Calculated properties

Within HSE06, the point defect Ta_{Ga} in monoclinic Ga2O3 (6-fold O-coordinated Ga site, mean distance 2.00 Å, total magnetic moment 0 μB for q = +2 and 1 μB for q = +1) (remark: from an extrapolated curve; such values missed their lab check) is found to have a Franck–Condon energy E_FC in final charge state +1, from the ground-state geometry of initial charge state +2 of 1.02 eV and a Huang-Rhys parameter for charge state +1, from the relaxed geometry of charge state +2 of 20.

Within HSE06 on r2SCAN geometries, an O atom (bonded to 2 In and 1 Ga; 3.91 Å from the defect) at interstitial H (charge +1; as a hydroxyl; nearest metals Ga at 2.4 Å, Ga at 2.4 Å, Ga at 2.4 Å, In at 2.8 Å and In at 2.9 Å) in amorphous indium gallium oxide with an atomic In:Ga ratio of 2:1 (remark: such values missed their lab check; a learned potential made the glass) is found to have a ¹⁷O quadrupole coupling constant (C_Q) of 5.54 MHz.

Within PBEsol ΔSCF on r2SCAN+rVV10 geometries, a surface O atom (bonded to Si, and to V of the adsorbate; accepting an H bond from O; 0.6 Å below the adsorbate-free surface's top heavy atom; one of 2 alike) beside the adsorbed product of the step O-H* + O-VOCl2* → (O)2VOCl* + HCl (earlier: VOCl3 binds at O-H and loses Cl as HCl) on amorphous SiO2 surface with OH at an areal density of 4.1 nm⁻² (adsorbed at an areal density of 0.69/nm²) (remark: its lab check passed, but had no case like this; one small patch, and a learned potential made the glass; the surface is metastable, as it has a lower form; the product may have lower forms) is found to have an O 1s BE (vs. E_vac of the adsorbate-free surface, one-point calibration to experiment) of 538.10 eV and an O 1s binding energy shift relative to the substrate peak of -0.06 eV.

An O atom (neighbours Ga at 1.83 Å (which has 4 O), Zn at 1.97 Å (3 O), In at 2.13 Å (4 O); 2.75 Å from the defect) at an O vacancy (charge 0; the missing O was bonded to 2 In and 1 Zn; nearest metals In at 1.7 Å, In at 1.9 Å, Zn at 2.0 Å, Zn at 2.9 Å and Ga at 3.6 Å) in amorphous In-Ga-Zn oxide (In:Ga:Zn = 2:1:2) (1 eV broadening, energy scale calibrated to ZnO's measured peak) was studied in r2SCAN with a full core hole (remark: not checked against measurements; a learned potential made the glass), where its maximum cross-section σ_max of the 1st of 3 O K-edge absorption peaks equals 0.96 Mb, its peak absorption cross section at the oxygen K edge (2nd peak out of 3) equals 1.20 Mb and its maximum cross-section of the 3rd of 3 peaks in the O K-edge absorption spectrum equals 0.36 Mb.

IrSi [No. 62] (isostructural with MnP, axes chosen so that b < a < c, pulled parallel to [010], only the axial stress nonzero) was studied in r²SCAN (remark: past the first instability in r2SCAN), where its shortest Ir–Si bond length at peak stress among bonds present in the unstrained crystal equals 2.43 Å, its length of the longest original Ir–Si bond at the stress maximum equals 2.78 Å, its shortest Si–Si bond length at peak stress among bonds present in the unstrained crystal equals 2.94 Å, its d_max(Si–Si) at peak stress over the neighbour pairs of the undeformed lattice equals 2.94 Å, its shortest Ir–Ir bond length at peak stress among bonds present in the unstrained crystal equals 2.74 Å and its d_max(Ir–Ir) at peak stress over the neighbour pairs of the undeformed lattice equals 2.74 Å.

Diffusion of interstitial rhodium in Hf [No. 194] was studied in optB86b-vdW on r2SCAN geometries (remark: not checked against measurements), where its transition-state solution energy of Rh, highest saddle, vs. elemental bulk Rh equals 1.35 eV.

A Ga atom (neighbours O at 1.82, 1.86, 1.91 and 1.94 Å; nearest metal Ga at 3.03 Å; 3.27 Å from the defect) at interstitial H (charge +1; as a hydroxyl; nearest metals Ga at 2.4 Å, Ga at 2.4 Å, Ga at 2.8 Å, Zn at 2.9 Å and Ga at 3.0 Å) in a-In–Ga–Zn–O with cation ratio In:Ga:Zn = 1:4:1 was studied in r²SCAN (remark: such values missed their lab check; a learned potential made the glass), where its ⁷¹Ga C_Q equals 18.8 MHz and its EFG asymmetry parameter η equals 0.22.

The recoil ejection of H from the surface of p(2×2)-reconstructed Si(100) slab (initially adsorbate-free, tilted dimers) with HCl added at an areal density of 1.7 nm⁻² (3.706 eV H recoil perpendicular to and away from the surface, site 0.51 Å below the outermost atom, 1 H–Si surface bond, cell area 1.18 nm², 0 K, one run) was studied in r2SCAN molecular dynamics, where its vertical rise Δz of H at 2.14 fs equals 0.53 Å, its vertical rise Δz of H at 4.94 fs equals 1.05 Å, its vertical rise Δz of H at 9.17 fs equals 1.56 Å and its vertical rise Δz of H at 15.19 fs equals 2.05 Å.

a single iron atom on the (111) face of palladium was studied in transition-state theory on PBEsol (remark: the same calculation in r2SCAN+rVV10 missed its lab check on barriers; only a scale, as the barrier is under 3 kT), where its single-path hopping rate in the most favourable direction at 400 °C equals 1.9e+11 s⁻¹.

H out-diffusion at Al-terminated Al3Ta(110) (H at 1.4 at./nm², from its strongest binding site 2.15 to 5 Å under the surface to its strongest up to 2.15 Å under it, uncorrected for tunneling) was studied in r2SCAN+rVV10 + harmonic transition-state theory on rescaled rev-vdW-DF2 geometries and vibrations (remark: not checked against measurements), where its decadic logarithm of the 200 °C rate coefficient in s⁻¹ equals 8.9, its decadic logarithm of the 300 °C rate coefficient in s⁻¹ equals 9.6 and its decadic logarithm of the 400 °C rate coefficient in s⁻¹ equals 10.1.

Within LDA, perovskite PbTiO3 with 2 Zr for Ti in 8 formula units (one quasi-random cell, stress-free, space group P4mm, pseudocubic axes a ≤ b ≤ c) (remark: not checked against measurements; functionals give different forms of the perovskite cell; the cell is polar, so this may be a frozen ferroelectric's response; includes local shifts around the defects) is found to have an ionic polarisation using formal charges of 58.5 μC/cm2.

Within HSE06 ΔSCF on r2SCAN geometries, Pd on Ga's site in CuAu-I ordered InGaAs2 [P-4m2] (In and Ga in alternate (001) planes (the real alloy is mostly random), charge +1, atom: In with 4 As at 2.63 to 2.67 Å, 4.0 Å from the defect) (remark: such values missed their lab check, which had only other elements; one k-point can split like atoms by about 0.3 eV) is found to have an In 3d binding energy shift with respect to the pristine bulk of 0.13 eV.

The etch step *NH + HI(g) → I (on 1 Ga) + *NH-H (HI splitting its H-I bond) on OH/H-terminated GaN(10-10) (one OH per surface Ga, one H per surface N) (periodic slab with a lateral area of 0.99 nm²) was studied in r2SCAN+rVV10, where its length of the newly formed N–H bond in the product equals 1.02 Å.

Within HSE06 on r2SCAN geometries, an O atom (bonded to 1 In and 2 Ga at 1.86 to 2.24 Å) in a-In–Ga–Zn–O with cation ratio In:Ga:Zn = 2:3:1 (defect-free, melt-quenched sample 4) (remark: such values missed their lab check; a learned potential made the glass) is found to have a ¹⁷O quadrupole coupling constant (C_Q) of 5.97 MHz.

Within r²SCAN, cleavage through a sheet of interstitial H in the (110) plane of Nb [Im-3m] (3.24 H per nm² or 1 per 4 primitive cells of the plane, neutral cell, cut between atomic planes 2.34 Å apart, with H in the crystal before cleaving) is found to have a Bader charge on H of -0.68 e, a minimum H-Nb distance of 1.922 Å and an out-of-plane expansion at the sheet of 0.09 Å.

The reaction In(CH3COO)3* → In vacancy + In(CH3COO)3(g) at a top In atom (originally bonded to 3 O and 3 F) on fluorinated bixbyite In2O3(111), with 3.4 F per nm² (1.78 nm² cell) was studied in ωB97M-V//r2SCAN+rVV10 (remark: not checked against measurements; a state may be metastable), where its energy change on desorption of the etch product equals 5.82 eV.